Simulation summary

formula  case  theory  remark  standard Gibbs energy change at 25 °C [kJ/mol]
aqueous conversion of [In(NH3)2(OH)(H2O)3]²⁺ (distorted octahedral, singlet) to [In(NH3)2(OH)(H2O)2]²⁺ (trigonal bipyramidal, singlet)  atom balance closed with H2O(liq)  PBE0-D3(BJ)/SMD//B3LYP-D4 with no outer waters  not checked against measurements  4.9
aqueous conversion of [Hf(C2H3O2)(OH)4(H2O)]⁻ (octahedral, singlet, ligand bound by 1 carboxyl O) to [Hf(C2H3O2)(OH)4]⁻ (octahedral, singlet, ligand bound by 2 carboxyl O)  balanced by liquid water; ligand, in any protonation state: acetate  r2SCAN-D4/SMD//B3LYP-D4 with no outer waters  not checked against measurements  3.7
aqueous conversion of [Ce(C3H2O4)(OH)(H2O)6] (dodecahedral, doublet, ligand bound by 1 carboxyl O) to [Ce(C3H2O4)(OH)(H2O)3] (octahedral, doublet, ligand bound by 2 carboxyl O)  balanced by liquid water; ligand, in any protonation state: malonate  PBE0-D3(BJ)/SMD//B3LYP-D4 with no outer waters  not checked against measurements  -19.1
the aqueous conversion of [CoF2(OH)(H2O)3] (octahedral, singlet) to [CoF2(OH)(H2O)3] (octahedral, quintet)  -  PBE0-D3(BJ)/SMD//B3LYP-D4 with no outer waters  not checked against measurements; a closed shell was kept, though an open one is lower  -44.0